First-principles data

Calculations on InMe3 adsorbed on Si(111), with one Cl on each top Si atom (adsorbed as the whole molecule, 0.87 per square nanometre) with r2SCAN+rVV10 (remark: at best metastable, as a reacted form is lower in r2SCAN+rVV10) yield a shortest nonbonded In···Cl distance between adsorbate In and surface Cl of 3.61 angstrom.